DFT results

We ran HSE06 on a La-on-Hf substitution adjacent to an O-site vacancy in ordered Hf₀.₅Zr₀.₅O₂ (Pc, monoclinic) (polar orthorhombic phase, Hf and Zr in alternate (001) planes, charge -2, spin 1/2, on the O site with 2 Hf and 1 Zr at a mean 2.11 Å, about C1 symmetry, nucleus: Zr with 7 O at 2.00 to 2.29 Å, with the most spin) (remark: not checked against measurements) and found that its ⁹¹Zr quadrupole coupling constant CQ is -30.5 MHz and its asymmetry parameter η is 0.82.

When a C-on-O substitution adjacent to a C-on-O substitution in monoclinic zirconium oxide (P2₁/c, monoclinic) (charge -1, spin 1/2, on the O site with 4 Zr at a mean 2.21 Å and the O site with 3 Zr at a mean 2.09 Å, about C1 symmetry, nucleus: Zr with 6 O at 2.08 to 2.29 Å and 1 C at 2.38 Å, 3.72 Å from the atom with the most spin) is calculated with DD-PBE0 on HSE06 geometries (remark: not checked against measurements; this charge is never the stable one), the ⁹¹Zr quadrupole coupling constant CQ is -33.5 MHz.